DFT results

rock-salt YN (Fm-3m) was studied in TASK, where its calculated difference between the minimum direct gap and the fundamental gap with the TASK functional equals 0.42 eV.
Sc2In4O9 (P-3c1) was studied in TASK, where its calculated difference between the minimum direct gap and the fundamental gap with the TASK functional equals 0.11 eV.
ordered Mg$_{0.6}$Hg$_{0.4}$Se (I-4m2) was studied in TASK, where its calculated difference between the minimum direct gap and the fundamental gap with the TASK functional equals 0.00 eV.
Within TASK, LiHgAsO4 (I-4) is found to have a calculated difference between the minimum direct gap and the fundamental gap with the TASK functional of 0.43 eV.
CoSc$_7$Br$_{12}$ (cobalt scandium bromide) (R-3) was studied in TASK, where its calculated difference between the minimum direct gap and the fundamental gap with the TASK functional equals 0.02 eV.
Within TASK, ordered Ga$_{0.5}$Al$_{0.5}$Sb (R3m) is found to have a calculated difference between the minimum direct gap and the fundamental gap with the TASK functional of 0.00 eV.
Within TASK, GaAl$_2$P$_3$ (gallium aluminum phosphide) (Cc) is found to have a calculated difference between the minimum direct gap and the fundamental gap with the TASK functional of 0.35 eV.
ZnCu$_2$SiTe$_2$S$_2$ (C2) was studied in TASK, where its calculated difference between the minimum direct gap and the fundamental gap with the TASK functional equals 0.00 eV.
Within TASK, zircon-type ScVO4 (I41/amd) is found to have a calculated difference between the minimum direct gap and the fundamental gap with the TASK functional of 0.00 eV.
Within TASK, GaSbO4 (Cmmm) is found to have a calculated difference between the minimum direct gap and the fundamental gap with the TASK functional of 0.00 eV.
YWB$_4$ (yttrium tungsten boride) (Pbam) was studied in TASK, where its calculated difference between the minimum direct gap and the fundamental gap with the TASK functional equals 0.12 eV.
Within TASK, Mg$_4$HfN$_4$ (magnesium hafnium nitride) (P-1) is found to have a calculated difference between the minimum direct gap and the fundamental gap with the TASK functional of 0.25 eV.
Cs$_3$IO$_5$ (P4/nmm) was studied in TASK, where its calculated difference between the minimum direct gap and the fundamental gap with the TASK functional equals 0.00 eV.
NbSmNaKO$_5$ (P4/nmm) was studied in TASK (remark: 4f levels left out), where its calculated difference between the minimum direct gap and the fundamental gap with the TASK functional equals 0.00 eV.
Within TASK, AgInAl$_4$Se$_8$ (silver indium aluminum selenide) (C2) is found to have a calculated difference between the minimum direct gap and the fundamental gap with the TASK functional of 0.04 eV.
Within TASK, Ba$_3$GeO$_5$ (I4/mcm) is found to have a calculated difference between the minimum direct gap and the fundamental gap with the TASK functional of 0.00 eV.
YSbSe3 (Pnma) was studied in TASK, where its calculated difference between the minimum direct gap and the fundamental gap with the TASK functional equals 0.08 eV.
Within TASK, Sc$_2$SeS$_2$ (C2/m) is found to have a calculated difference between the minimum direct gap and the fundamental gap with the TASK functional of 0.49 eV.
ordered Mg$_{0.5}$Hg$_{0.5}$SiP$_2$ (I-4) was studied in TASK, where its calculated difference between the minimum direct gap and the fundamental gap with the TASK functional equals 0.04 eV.
Within TASK, BaCa6O(PO4)4 (R-3m) is found to have a calculated difference between the minimum direct gap and the fundamental gap with the TASK functional of 0.00 eV.
BeHgSi$_2$N$_4$ (I-4) was studied in TASK, where its calculated difference between the minimum direct gap and the fundamental gap with the TASK functional equals 0.63 eV.
Ag$_2$SiSe$_3$ (Cmc2$_1$) was studied in TASK, where its calculated difference between the minimum direct gap and the fundamental gap with the TASK functional equals 0.29 eV.
Within TASK, AgCuAl$_2$Te$_4$ (silver copper aluminum telluride) (I-4) is found to have a calculated difference between the minimum direct gap and the fundamental gap with the TASK functional of 0.00 eV.
Al$_3$CuAs$_2$Se$_2$ (P-4m2) was studied in TASK, where its calculated difference between the minimum direct gap and the fundamental gap with the TASK functional equals 0.00 eV.
Within TASK, scheelite-type silver perrhenate is found to have a calculated difference between the minimum direct gap and the fundamental gap with the TASK functional of 0.14 eV.
Within TASK, Ga2SiS (I-42d) is found to have a calculated difference between the minimum direct gap and the fundamental gap with the TASK functional of 0.23 eV.
TiSn$_4$O$_{10}$ (titanium tin oxide) (P-1) was studied in TASK, where its calculated difference between the minimum direct gap and the fundamental gap with the TASK functional equals 0.21 eV.
ZrMoO$_5$ (zirconium molybdenum oxide) (C2/c) was studied in TASK, where its calculated difference between the minimum direct gap and the fundamental gap with the TASK functional equals 0.03 eV.
BaCuSeF (P4/nmm) was studied in TASK, where its calculated difference between the minimum direct gap and the fundamental gap with the TASK functional equals 0.00 eV.
ordered AgGa$_{0.5}$Al$_{0.5}$Te$_2$ (I-4) was studied in TASK, where its calculated difference between the minimum direct gap and the fundamental gap with the TASK functional equals 0.00 eV.
Within TASK, C$_4$O$_2$N$_{10}$ (P2$_1$2$_1$2$_1$) is found to have a calculated difference between the minimum direct gap and the fundamental gap with the TASK functional of 0.03 eV.
TmMoO$_4$ (thulium molybdenum oxide) (C2/c) was studied in TASK (remark: 4f levels left out), where its calculated difference between the minimum direct gap and the fundamental gap with the TASK functional equals 0.07 eV.